DFT results

Compound, Symmetry, Method, Result
MnCuTl₂Br₅, #36, r2SCAN+U+rVV10, spacing between the uppermost valence band and the next one of like spin 0.00 eV
PuKRb₂O₅, #71, r²SCAN, spacing between the uppermost valence band and the next one of like spin 0.08 eV
UBi₃Tl₃S₈, #166, r2SCAN+rVV10, spacing between the uppermost valence band and the next one of like spin 0.02 eV
NpCoKN₃, #2, r²SCAN, spacing between the uppermost valence band and the next one of like spin 0.32 eV
La2NiTiO6, R-3, r2SCAN+U, spacing between the uppermost valence band and the next one of like spin 0.01 eV
WK₂Cl₂F₄, #12, r2SCAN+U, spacing between the uppermost valence band and the next one of like spin 0.01 eV
Ni(NO₃)₂·6H₂O, #2, r2SCAN+U+rVV10, spacing between the uppermost valence band and the next one of like spin 0.01 eV
SnNiTeO₆, #163, r2SCAN+U, spacing between the uppermost valence band and the next one of like spin 0.00 eV
Fe₂Cs₄S₅, #2, r2SCAN+rVV10, spacing between the uppermost valence band and the next one of like spin 0.14 eV
C14H14CoN2O8, P-1, r2SCAN+rVV10, spacing between the uppermost valence band and the next one of like spin 0.11 eV
W₃Sr₂O₁₀, #12, r2SCAN+U, spacing between the uppermost valence band and the next one of like spin 0.67 eV
Rb2LaCeS4, P2/m, r2SCAN+rVV10, spacing between the uppermost valence band and the next one of like spin 2.00 eV; absolute energy difference between the majority- and minority-spin VBMs 2.03 eV
Ir₆Ba₇O₁₉, #12, r²SCAN, spacing between the uppermost valence band and the next one of like spin 0.09 eV
CrPtSbO₆, #102, r2SCAN+U, spacing between the uppermost valence band and the next one of like spin 0.00 eV
Li2MnZrS4, P2/m, r²SCAN, spacing between the uppermost valence band and the next one of like spin 0.53 eV
PdPbCs₂Cl₆, #225, r2SCAN+rVV10, spacing between the uppermost valence band and the next one of like spin 0.58 eV
ZrInMnF₇, #63, r2SCAN+U, spacing between the uppermost valence band and the next one of like spin 0.00 eV
MnMg₃Te₄, #31, r2SCAN+rVV10, spacing between the uppermost valence band and the next one of like spin 0.01 eV
MnLaCsS₃, #63, r2SCAN+rVV10, spacing between the uppermost valence band and the next one of like spin 0.00 eV
PuF4, Fmmm, r2SCAN+rVV10, spacing between the uppermost valence band and the next one of like spin 0.25 eV
Pd₃NiCs₂F₁₂, #12, r2SCAN+U, spacing between the uppermost valence band and the next one of like spin 0.02 eV
DyFe₃B₄O₁₂, #152, r2SCAN+U, spacing between the uppermost valence band and the next one of like spin 0.00 eV
V₄O₇F₅, #1, r2SCAN+U, spacing between the uppermost valence band and the next one of like spin 1.08 eV
lithium gadolinium orthoborate (Li₆Gd(BO₃)₃), #14, r²SCAN, spacing between the uppermost valence band and the next one of like spin 0.00 eV
TlOsP₂O₈, #147, r²SCAN, spacing between the uppermost valence band and the next one of like spin 0.31 eV
SnTcP₂O₈, #12, r²SCAN, spacing between the uppermost valence band and the next one of like spin 0.07 eV
AmCsCl₆, #166, r2SCAN+rVV10, spacing between the uppermost valence band and the next one of like spin 0.02 eV
CoLiK₂F₆, #71, r2SCAN+U, spacing between the uppermost valence band and the next one of like spin 0.03 eV
RuZnAgF₆, #163, r²SCAN, spacing between the uppermost valence band and the next one of like spin 0.00 eV
Zr₂MnK₂Se₆, #12, r2SCAN+rVV10, spacing between the uppermost valence band and the next one of like spin 0.05 eV
BaCuAmO₅B, #100, r²SCAN, spacing between the uppermost valence band and the next one of like spin 0.00 eV
Cm₂O₃, #164, r²SCAN, spacing between the uppermost valence band and the next one of like spin 0.00 eV